## scandium silver titanium oxide ScAgTi2O6 (space group I-42m)
r2SCAN results
directional harmonic mean hole mass ⟨1/mh*⟩⁻¹: 1.750 mₑ

## gallium iron oxide GaFe3O6 (space group R3), fixed InFe3O6 cell
PBEsol results
remark: doubtful
directional harmonic mean hole mass ⟨1/mh*⟩⁻¹: 1.794 mₑ

## cesium lead bromide CsPb2Br5 (space group I4/mcm)
PBE results
directional harmonic mean hole mass ⟨1/mh*⟩⁻¹: 1.199 mₑ

## 2H-aluminum monophosphide
AM05 results
directional harmonic mean hole mass ⟨1/mh*⟩⁻¹: 0.459 mₑ

## Mg4GeSiO8 (space group P3m1)
rev-vdW-DF2 results
directional harmonic mean hole mass ⟨1/mh*⟩⁻¹: 2.776 mₑ

## titanium orthosilicate (space group P2)
PBEsol results
remark: doubtful
directional harmonic mean hole mass ⟨1/mh*⟩⁻¹: 2.231 mₑ

## zinc lead oxide Zn3Pb5O8 (space group Imm2)
vdW-DF-C09 results
remark: doubtful: it relaxed to a cell whose proportions differ from the given one's by over 8%
directional harmonic mean hole mass ⟨1/mh*⟩⁻¹: 1.140 mₑ

## HfZr3O8 (space group P-4m2), +2.4% uniaxial strain along [110], other dimensions held
PBE results
remark: doubtful
directional harmonic mean hole mass ⟨1/mh*⟩⁻¹: 1.519 mₑ

## cubic lanthanum aluminium oxide (space group Pm-3m), (001)-plane biaxial strain: +2.4%
r²SCAN+rVV10 results
remark: doubtful
directional harmonic mean hole mass ⟨1/mh*⟩⁻¹: 0.913 mₑ

## scandium gallium aluminum oxide Sc2GaAlO6 (space group Cm)
PBEsol results
remark: doubtful
directional harmonic mean hole mass ⟨1/mh*⟩⁻¹: 3.760 mₑ

## H2NbSbO6 (space group R-3)
PBE results
directional harmonic mean hole mass ⟨1/mh*⟩⁻¹: 1.132 mₑ

## CdInS2Cl (space group P2/m)
r2SCAN results
directional harmonic mean hole mass ⟨1/mh*⟩⁻¹: 0.939 mₑ

## pyrochlore yttrium zirconate
r2SCAN results
remark: doubtful
directional harmonic mean hole mass ⟨1/mh*⟩⁻¹: 1.254 mₑ

## Ga2InN3 (space group P-3m1)
LDA results
remark: doubtful
directional harmonic mean hole mass ⟨1/mh*⟩⁻¹: 0.649 mₑ

## ordered GaSe0.25S0.75, two-dimensional structure
r²SCAN+D3(BJ) results
directional harmonic mean hole mass ⟨1/mh*⟩⁻¹: 3.800 mₑ

## ZrSi5C6 (space group P3m1)
RPBE results
directional harmonic mean hole mass ⟨1/mh*⟩⁻¹: 0.852 mₑ